First-principles data

Within HSE06 hybrid DFT, a Si vacancy near the interface of HfO2/SiO2 on Si(110) (4.4 Å into the Si from interface 4, the lower (110) face of Si against SiO2, at a site bonded to 4 Si) (remark: one site in one model; this method missed its lab check) is found to have a transition level above valence band of Si (-1/-2) of 1.06 eV, a transition level below conduction band of Si (-1/-2) of 0.06 eV, a transition level above valence band of amorphous HfO2 (-1/-2) of 3.63 eV, a transition level below conduction band of amorphous HfO2 (-1/-2) of 1.92 eV, a transition level above valence band of amorphous SiO2 (-1/-2) of 4.64 eV and a transition level below conduction band of amorphous SiO2 (-1/-2) of 2.83 eV.